## zincblende Ge0.5Si0.5 [F-43m, No. 216], Nb(Ge) defect, ordered model, charge -1, 2 unpaired electrons, no free-carrier scattering, 1e20 defects/cm³
r2SCAN + T-matrix and Boltzmann transport results
remark: this method missed its lab check on dopants that give free carriers; leaves out scattering by the defect's spin or reorientation; the real, disordered material conducts heat much less well
κ_L at 200 K: 68.0 W m⁻¹ K⁻¹
κ_L at 400 K: 40.3 W m⁻¹ K⁻¹
κ_L at 600 K: 30.3 W m⁻¹ K⁻¹